Computed values

| Compound | Case | Theory | Remark | Result |
|---|---|---|---|---|
| a free-standing (112) film of 8 cation layers cut from tetragonal (P42/nmc) ZrO2 | indexed on a 3.6 × 3.6 × 5.2 Å cell, at +3% biaxial strain, bare | r2SCAN+rVV10 | not checked against measurements; it may have no barrier to the lower form; only metastable | ⟨q_Bader⟩ of cations in cation layer 1 (surface layer = 1, average of both faces) 2.58 e; ⟨q_Bader⟩ of cations in cation layer 2 (surface layer = 1, average of both faces) 2.66 e; ⟨q_Bader⟩ of cations in cation layer 3 (surface layer = 1, average of both faces) 2.68 e; ⟨q_Bader⟩ of cations in cation layer 4 (surface layer = 1, average of both faces) 2.70 e |
| m-Hf0.5Zr0.5O2 (101) slab in vacuum (P21/c, 8 cation layers) | Hf and Zr in alternate planes, bare | r2SCAN+rVV10 | not checked against measurements | ⟨q_Bader⟩ of cations in cation layer 1 (surface layer = 1, average of both faces) 2.55 e; ⟨q_Bader⟩ of cations in cation layer 2 (surface layer = 1, average of both faces) 2.65 e; ⟨q_Bader⟩ of cations in cation layer 3 (surface layer = 1, average of both faces) 2.66 e; ⟨q_Bader⟩ of cations in cation layer 4 (surface layer = 1, average of both faces) 2.66 e |
| freestanding HfO2 membrane with (100) faces and 6 cation layers, derived from the polar oIII polymorph (Pca2_1) | polar axis c, with 2 HCl taken up on each face per 25 Å² cell | r2SCAN+rVV10 | not checked against measurements | ⟨q_Bader⟩ of cations in cation layer 1 (surface layer = 1, average of both faces) 2.62 e; ⟨q_Bader⟩ of cations in cation layer 2 (surface layer = 1, average of both faces) 2.66 e; ⟨q_Bader⟩ of cations in cation layer 3 (surface layer = 1, average of both faces) 2.66 e |
| a free-standing (100) film of 6 cation layers cut from brookite (Pbca) TiO2 | indexed on a 9.2 × 5.4 × 5.1 Å cell, in-plane lattice relaxed, with areas as cut, bare | r2SCAN+rVV10 | not checked against measurements | ⟨q_Bader⟩ of cations in cation layer 1 (surface layer = 1, average of both faces) 2.25 e; ⟨q_Bader⟩ of cations in cation layer 2 (surface layer = 1, average of both faces) 2.35 e; ⟨q_Bader⟩ of cations in cation layer 3 (surface layer = 1, average of both faces) 2.35 e |
| a free-standing (10-10) film of 6 cation layers cut from wurtzite (P63mc) AlN | 2×1 cell, with 2 HCl taken up on each face per 31 Å² cell | r2SCAN+rVV10 | not checked against measurements | ⟨q_Bader⟩ of cations in cation layer 1 (surface layer = 1, average of both faces) 2.42 e; ⟨q_Bader⟩ of cations in cation layer 2 (surface layer = 1, average of both faces) 2.42 e; ⟨q_Bader⟩ of cations in cation layer 3 (surface layer = 1, average of both faces) 2.42 e |